Calculated properties

Within HSE06, substitutional W on the Sn site (WSn) in A15 Mo$_3$Sn (1-in-8 replacement) is found to have a substitution energy of 0.69 eV. Within PET-OMat-S (machine-learned potential), substitutional Cd on the Nb site (CdNb) in WC-type niobium nitride (1-in-18 replacement) is found to have a substitution energy of 4.36 eV. Substitutional Be on the Al site (BeAl) (site 1 of 3) in monoclinic GaAl$_5$As$_4$Sb$_2$ [P2, no. 3] (1-in-10 replacement) was studied in PBEsol+D3(BJ) (remark: doubtful: it includes the strain energy of another functional's geometry), where its substitution energy equals 0.99 eV. P substituting for Te (site 2 of 3) in PtPd3Te8 [C2/m] (1 in 24) was studied in r2SCAN, where its substitution energy equals 0.69 eV.